DFT results

PET-OMAD-S (machine-learned potential) gives cubic LiZrCu4 (space group #216) an atomic volume of 13.5 A^3/atom.
rev-vdW-DF2 predicts that trigonal ZrNb2ReS8 (space group #156) has a ΔEf of -1.07 eV atom⁻¹.
DFT-r2SCAN gives trigonal HgMg2S2Te (space group #156) (+1% uniaxial strain parallel to [0001]) a lattice parameter a of 4.223 Å, a unit-cell parameter c of 20.96 Å, a mass per unit volume of 4.522 g/cc, a nearest-neighbor distance averaged over all atoms of 2.535 Å, a shortest Te nearest-neighbour distance of 2.712 Å and a d_max from Te to its first coordination shell of 2.850 Å.
optPBE-vdW predicts that hexagonal Mn2Ge (space group #194) (under biaxial strain of +2.25% in the (0001) plane) has a N(E) within ~0.2 eV of EF of 0.960 states/eV per atom, a spin polarization near the Fermi level of -11.99 % and a largest single-site spin moment (m_max) of 2.328 μ_B.
HSE06+D3 gives rhombohedral K2TeI6 (space group #148) an atomic volume of 43.4 A^3/atom.
PET-OMat-S (machine-learned potential) gives triclinic BaAgAuSiTe3Se (space group #1) a ΔEf of -0.59 eV atom⁻¹.
PBE0 gives rhombohedral Y2ScAlO6 (space group #148) a computed minimum vertical band gap of 6.939 eV.
DFT-HSE06 predicts that tetragonal Sc3Ni2Cd (space group #123) has a N(E) within ~0.2 eV of EF of 0.517 states/eV per atom, a Hill-averaged shear modulus GH of 50.33 GPa, a VRH Young's modulus of 126.9 GPa, an elastic constant C13 of 51.29 GPa, an elastic constant C33 of 134.5 GPa and an elastic constant C44 of 54.11 GPa.
BLYP gives PuSe (space group Pm-3m) a net spin moment of 2.99 μB/atom.
WC gives monoclinic Ca2LaInS4 (space group #10) (under biaxial strain of +2.4% in the (001) plane) (remark: doubtful: the gap is so narrow that the bands may be crossed or inverted) a computed band gap of 0.03 eV.
HSE12 predicts that trigonal Sn7SiC4 (space group #156) has a N(E) within ~0.4 eV of EF of 0.220 states/eV per atom.
DFT-PBEsol predicts that tetragonal Ir4Zn5 (space group #139) has a N(E) within ~0.2 eV of EF of 0.729 states/eV per atom.
PET-OMat-S (machine-learned potential) predicts that tetragonal CrRu6Sn (space group #123) has a lowest optical-branch frequency at the BZ center (negative for an imaginary mode) of 69.22 cm-1.
DFT-r2SCAN gives chalcostibite CuSbS2 (-1.2% uniaxial strain parallel to [010]) a total energy per atom referenced to zero strain of 0.811 meV per atom and a uniaxial tensile stress (negative in compression) of -1.000 GPa.
SCAN predicts that tetragonal CsMnSb (space group #129) has an atomic volume of 33.9 A^3/atom.
vdW-DF-cx predicts that monoclinic Zr2Ta2C3 (space group #12) (external pressure of 1.5 GPa) has a N(E) within ~0.2 eV of EF of 0.290 states/eV per atom.